First-principles data

Calculations on the Sn_Ga-V_Ga associate in gallium mononitride (charge 0, spin 1, about Cs symmetry, nucleus: Ga with 4 N at 1.92 to 1.96 Å, 1.92 Å from the atom with the most spin, mean of 2 alike) with r2SCAN on HSE06 geometries (remark: the isotropic part lacks core polarization; in a test radical the isotropic part was over 25% off the all-electron value) yield an isotropic hyperfine parameter a(⁶⁹Ga) of -52.6 MHz and a ⁶⁹Ga anisotropic hyperfine parameter b (A∥ = a + 2b) of 0.55 MHz.
Calculations on Ag on Ga's site in beta-Ga2O3 (C2/m) (charge 0, spin 1, on the Ga site with 6 O at a mean 2.00 Å, about Cs symmetry, nucleus: Ga with 6 O at 1.93 to 2.09 Å, 3.13 Å from the atom with the most spin, mean of 2 alike) with HSE06 (remark: the isotropic part lacks core polarization) yield an isotropic hyperfine parameter a(⁶⁹Ga) of -15.4 MHz and a ⁶⁹Ga anisotropic hyperfine parameter b (A∥ = a + 2b) of 0.17 MHz.
Calculations on Ga_P in gallium monophosphide (charge -1, spin 1/2, about Cs symmetry, nucleus: Ga with 4 Ga at 2.35 to 2.52 Å, part of the defect and with the most spin) with DD-PBE0 on HSE06 geometries (remark: the isotropic part lacks core polarization) yield an isotropic hyperfine parameter a(⁶⁹Ga) of -48.2 MHz and a ⁶⁹Ga anisotropic hyperfine parameter b (A∥ = a + 2b) of 81.5 MHz.
With HSE06, we obtain for Li on Zn's site next to Zn on Ga's site in InGaZnO4 (P2/m) (Ga and Zn ordered in rows, charge -1, spin 1/2, about C1 symmetry, nucleus: Ga with 4 O at 1.83 to 1.88 Å, 2.65 Å from the atom with the most spin) (remark: the isotropic part lacks core polarization) an isotropic hyperfine parameter a(⁶⁹Ga) of -38.7 MHz and a ⁶⁹Ga anisotropic hyperfine parameter b (A∥ = a + 2b) of 0.29 MHz.
With DD-PBE0 on HSE06 geometries, we obtain for the O_As-S_As associate in gallium monoarsenide (charge +1, spin 1/2, about Cs symmetry, nucleus: Ga with 2 As at 2.48 Å and 1 S at 2.50 Å, with the most spin) (remark: this charge is never the stable one; the isotropic part lacks core polarization) an isotropic hyperfine parameter a(⁶⁹Ga) of 2318 MHz and a ⁶⁹Ga anisotropic hyperfine parameter b (A∥ = a + 2b) of 68.4 MHz.